First-principles data

DFT-PBEsol predicts that Fe5 cluster adsorbed on clean RuAl(110) (most stable 3D or vertical isomer) has a min. d(Fe–Fe), intracluster of 2.23 Å, a shortest interatomic distance to Ru in the surface of 2.41 Å, a Σq_Bader over the cluster atoms of -0.13 e, a ms of the cluster (Hirshfeld, net) of 14.3 Bohr magnetons and a cluster–support adhesion energy, E_adh (gas-phase cluster fixed in the adsorbed geometry as reference, positive for binding) of 10.37 eV.